First-principles data

Sn2Ge2Te3Se (Cm, #8) / r2SCAN meta-GGA / average distance from Te to its 6 nearest neighbors: 3.129 Å / average distance from Se to its 6 nearest neighbors: 3.035 Å